{"compound": "monoclinic CuZn₂AsO₆", "space_group": "C2/c", "method": "DFT-r2SCAN", "distance between the nearest arsenic and oxygen atoms [Å]": 1.77, "distance between the nearest copper and oxygen atoms [Å]": 1.86, "distance between the nearest zinc and oxygen atoms [Å]": 1.93}
{"compound": "triclinic Rb₂Ni₂UTe₄", "space_group": "P1̄", "method": "r2SCAN+rVV10", "distance between nearest nickel atoms [Å]": 2.51, "distance between the nearest nickel and tellurium atoms [Å]": 2.57, "distance between the nearest uranium and tellurium atoms [Å]": 3.06, "distance between the nearest rubidium and tellurium atoms [Å]": 3.56}
{"compound": "orthorhombic CeYbSe₃", "space_group": "Cmcm", "method": "r2SCAN+rVV10", "distance between the nearest ytterbium and selenium atoms [Å]": 2.74, "distance between the nearest cerium and selenium atoms [Å]": 2.89}
{"compound": "cubic Hf₄Mn₇Ge₆", "space_group": "Im3̄m", "method": "DFT-r2SCAN", "distance between the nearest manganese and germanium atoms [Å]": 2.51, "distance between the nearest hafnium and manganese atoms [Å]": 2.86}
{"compound": "tetragonal FeRh₂Pd", "space_group": "P4/mmm", "method": "DFT-r2SCAN", "distance between the nearest iron and rhodium atoms [Å]": 2.56, "distance between nearest palladium atoms [Å]": 2.75}
{"compound": "tetragonal Nb₃Ir₄Zn", "space_group": "P4/mmm", "method": "DFT-r2SCAN", "distance between the nearest iridium and zinc atoms [Å]": 2.64, "distance between the nearest niobium and iridium atoms [Å]": 2.74}
{"compound": "orthorhombic Mo₂AsP", "space_group": "Imm2", "method": "DFT-r2SCAN", "distance between the nearest molybdenum and phosphorus atoms [Å]": 2.46, "distance between the nearest molybdenum and arsenic atoms [Å]": 2.53}
{"compound": "orthorhombic Sr₂ZnUS₅", "space_group": "Cmc2₁", "method": "DFT-r2SCAN", "distance between the nearest zinc and sulfur atoms [Å]": 2.25, "distance between the nearest uranium and sulfur atoms [Å]": 2.64, "distance between the nearest strontium and sulfur atoms [Å]": 2.96}
{"compound": "monoclinic RbTiVS₄", "space_group": "Cm", "method": "DFT-r2SCAN", "distance between the nearest titanium and sulfur atoms [Å]": 2.39, "distance between the nearest vanadium and sulfur atoms [Å]": 2.43, "distance between the nearest rubidium and sulfur atoms [Å]": 3.27}
{"compound": "Ba4BiSbN", "space_group": "I4mm", "method": "r2SCAN+rVV10", "distance between the nearest barium and nitrogen atoms [Å]": 2.64, "distance between the nearest barium and antimony atoms [Å]": 3.54, "distance between the nearest barium and bismuth atoms [Å]": 3.57}
{"compound": "SmErCr2O8", "space_group": "F222", "method": "r2SCAN+U", "distance between the nearest chromium and oxygen atoms [Å]": 1.69, "distance between the nearest erbium and oxygen atoms [Å]": 2.31, "distance between the nearest samarium and oxygen atoms [Å]": 2.34}
{"compound": "rhombohedral Hf₄CN₃", "space_group": "R3̄m", "method": "DFT-r2SCAN", "distance between the nearest hafnium and nitrogen atoms [Å]": 2.26, "distance between the nearest hafnium and carbon atoms [Å]": 2.27}
{"compound": "Cr3Si-type Nb₃Rh", "method": "DFT-r2SCAN", "distance between nearest niobium atoms [Å]": 2.57, "distance between the nearest niobium and rhodium atoms [Å]": 2.88}
{"compound": "monoclinic Na₂SeS₃", "space_group": "P2₁/c", "method": "DFT-r2SCAN", "distance between the nearest selenium and sulfur atoms [Å]": 2.19, "distance between the nearest sodium and sulfur atoms [Å]": 2.83}
{"compound": "tetragonal LaCo₂Ge₂", "space_group": "P4/nmm", "method": "DFT-r2SCAN", "distance between the nearest cobalt and germanium atoms [Å]": 2.40, "distance between the nearest lanthanum and germanium atoms [Å]": 3.19}
{"compound": "tetragonal SrPt₃Ge", "space_group": "I4mm", "method": "DFT-r2SCAN", "distance between the nearest platinum and germanium atoms [Å]": 2.36, "distance between the nearest strontium and platinum atoms [Å]": 3.08}
{"compound": "inverse Heusler Fe₂RuGe", "method": "DFT-r2SCAN", "distance between nearest iron atoms [Å]": 2.54, "distance between the nearest iron and germanium atoms [Å]": 2.54, "distance between the nearest iron and ruthenium atoms [Å]": 2.54}
{"compound": "C10H10ClNO3", "space_group": "P-1", "method": "r2SCAN+rVV10", "distance between the nearest hydrogen and chlorine atoms [Å]": 2.04}
{"compound": "tetragonal YSc₂In₉", "space_group": "P4/mmm", "method": "DFT-r2SCAN", "distance between nearest indium atoms [Å]": 3.17, "distance between the nearest scandium and indium atoms [Å]": 3.17, "distance between the nearest yttrium and indium atoms [Å]": 3.21}
{"compound": "hexagonal Pu₃PtIn₃Ge₂", "space_group": "P6̄2m", "method": "DFT-r2SCAN", "distance between the nearest platinum and indium atoms [Å]": 2.83, "distance between the nearest indium and germanium atoms [Å]": 2.85, "distance between the nearest plutonium and platinum atoms [Å]": 3.05}
{"compound": "triclinic Gd₅As₂O₁₀F", "space_group": "P1", "method": "DFT-r2SCAN", "distance between the nearest arsenic and oxygen atoms [Å]": 1.77, "distance between the nearest gadolinium and oxygen atoms [Å]": 2.20, "distance between the nearest gadolinium and fluorine atoms [Å]": 2.36}
{"compound": "CaMn2O2(PO4)2", "space_group": "Fddd", "method": "r2SCAN+U", "distance between the nearest phosphorus and oxygen atoms [Å]": 1.54, "distance between the nearest manganese and oxygen atoms [Å]": 1.78, "distance between the nearest calcium and oxygen atoms [Å]": 2.33}
{"compound": "tetragonal Ca₂RhIn₈", "space_group": "P4/mmm", "method": "DFT-r2SCAN", "distance between the nearest rhodium and indium atoms [Å]": 2.76, "distance between nearest indium atoms [Å]": 2.97, "distance between the nearest calcium and indium atoms [Å]": 3.25}
{"compound": "Sr2RhTeO6", "space_group": "C2/m", "method": "DFT-r2SCAN", "distance between the nearest tellurium and oxygen atoms [Å]": 1.91, "distance between the nearest rhodium and oxygen atoms [Å]": 1.99, "distance between the nearest strontium and oxygen atoms [Å]": 2.46}
{"compound": "SrCaPt2", "space_group": "P-6m2", "method": "DFT-r2SCAN", "distance between nearest platinum atoms [Å]": 2.67, "distance between the nearest calcium and platinum atoms [Å]": 3.02, "distance between the nearest strontium and platinum atoms [Å]": 3.04}
{"compound": "Pb2NpTeO8", "space_group": "P21/c", "method": "DFT-r2SCAN", "distance between the nearest neptunium and oxygen atoms [Å]": 1.82, "distance between the nearest tellurium and oxygen atoms [Å]": 1.91, "distance between the nearest lead and oxygen atoms [Å]": 2.39}
{"compound": "HfTcSn", "space_group": "I4/mmm", "method": "DFT-r2SCAN", "distance between the nearest hafnium and technetium atoms [Å]": 2.75, "distance between the nearest technetium and tin atoms [Å]": 2.80}
{"compound": "tetragonal AgCu₂GaS₄", "space_group": "I4̄2m", "method": "DFT-r2SCAN", "distance between the nearest copper and sulfur atoms [Å]": 2.27, "distance between the nearest gallium and sulfur atoms [Å]": 2.28, "distance between the nearest silver and sulfur atoms [Å]": 2.48}
{"compound": "triclinic magnesium pyroborate", "space_group": "P1", "method": "DFT-r2SCAN", "distance between the nearest boron and oxygen atoms [Å]": 1.34, "distance between the nearest magnesium and oxygen atoms [Å]": 1.96}
{"compound": "orthorhombic Sc₆NiCu₅", "space_group": "Cmmm", "method": "DFT-r2SCAN", "distance between the nearest scandium and nickel atoms [Å]": 2.76, "distance between the nearest scandium and copper atoms [Å]": 2.77}
{"compound": "NbVMo2B4", "space_group": "Amm2", "method": "DFT-r2SCAN", "distance between nearest boron atoms [Å]": 1.79, "distance between the nearest vanadium and boron atoms [Å]": 2.28, "distance between the nearest molybdenum and boron atoms [Å]": 2.31, "distance between the nearest niobium and boron atoms [Å]": 2.35}
{"compound": "hexagonal Ce₅Sb₃", "space_group": "P6₃/mcm", "method": "r2SCAN+rVV10", "distance between the nearest cerium and antimony atoms [Å]": 3.19, "distance between nearest cerium atoms [Å]": 3.22}